Simulation summary

Calculations on C5H6N10O in P-1, No. 2 with r2SCAN+rVV10 yield an effective mass of holes in a direction inclined at 20° to [1−1−1] of 39 m_e.